Ba2Cu3O5 [Immm, no. 71] by DFT (LDA) (remark: doubtful: it includes the strain energy of another functional's geometry) → E_f -1.7 eV/atom
ordered BaSe0.5Te0.5 [Pmmn, no. 59], (010) surface plane, 16.9 Å thin film by DFT (LDA) (remark: doubtful: it includes the strain energy of another functional's geometry) → surface energy σ 0.3 J/m^2
YMn6Sn6 [P6/mmm, no. 191], Ti_Mn, 1-in-18 replacement by r2SCAN+rVV10 (remark: doubtful) → DOS within ~0.4 eV of E_F 0.629 states/eV per atom, spin polarization near E_F -39.92 %, M_tot per cell 57.65 Bohr magnetons, largest atomic spin magnetic moment 3.844 Bohr magnetons
CeIrIn5 [P4/mmm], Ga substituting for In (12-fold site), 1 in 20 by DFT-PBEsol (remark: doubtful) → M_tot per cell 2.835 Bohr magnetons
LaCo2SiN [Cmcm, no. 63] by DFT (r2SCAN) → net magnetization 0.5 μ_B/atom
BaTiV2O8 [C2/m], neutral Ba vacancy, 48-atom cell, from the pure elements by DFT (r2SCAN) → E_f 11.8 eV
ordered CdSe0.5S0.5 [Cmmm, no. 65] by Stillinger-Weber (force field) → θ_D from elastic constants 258.4 K
YCr2O6 [P-31m, no. 162] by DFT (r2SCAN) → DOS within ~0.2 eV of E_F 0.360 states/eV per atom, spin polarization near E_F 100 %, largest atomic spin magnetic moment 1.580 Bohr magnetons